Task: estimate the PBEsol result for PtAl7 (space group Fmmm, #69).
Answer: lattice constant a 5.634 Å, lattice constant b 5.622 Å, lattice constant c 15.62 Å, density 5.155 g/cm³, mean distance to the nearest neighbour 2.754 Å and mean distance from Pt to its 12 nearest neighbours 2.766 Å

Task: estimate the rev-vdW-DF2 result for Ge2PbC3 (space group P3m1, #156).
Answer: lattice constant a 2.998 Å, lattice constant c 11.14 Å, density 7.439 g/cm³, mean distance to the nearest neighbour 1.962 Å and mean spacing of the layers 11.14 Å